{"formula": "reaction Ru(EtCp)2* → Ru(EtCp)* + (EtCp)* on Ru(0001) precovered with 3.8 CO per nm²", "case": "cell cross-section 1.59 nm^2", "xc": "harmonic transition-state theory on RPBE//rev-vdW-DF2", "remark": "any barrier to entering the layer is left out; the saddle is mainly another motion than the bond's breaking; may be too fast, as any rise to the separated fragments isn't counted", "log10 of the reactive sticking probability at 300 °C, assuming no blocking by the layer": -24.1}
{"formula": "MoO2F2(ads) → MoOF2(ads) + O(ads) on Mo(110) at a NH precoverage of 10.7 nm⁻²", "case": "cell cross-section 1.12 nm^2", "xc": "harmonic transition-state theory on rev-vdW-DF2", "remark": "this method missed its lab check on clean surfaces' barriers; the barrier may be too high, as the path starts above the reactants' lowest state; the saddle has no imaginary mode on a rigid slab; the layer rearranges into a higher form than its reference, and a lower one may exist; the saddle is mainly another motion than the bond's breaking; may be too fast, as any rise to the separated fragments isn't counted", "log10 of the reactive sticking probability at 300 °C, assuming no blocking by the layer": 0.0}
{"formula": "the reaction Ir(C2H4)2(acac)* → Ir(C2H4)(acac)* + C2H4* on Ir(211) precovered with 2.2 Si per nm²", "case": "1.82 nm² cell, acac: acetylacetonate", "xc": "harmonic transition-state theory on r2SCAN+rVV10//rev-vdW-DF2", "remark": "the same calculation in rev-vdW-DF2 missed its lab check on clean surfaces' barriers; only an estimate, as no saddle converged; may be too fast, as any rise to the separated fragments isn't counted", "log₁₀ of the surface reaction probability per collision from the gas phase at 300 °C": 0.0}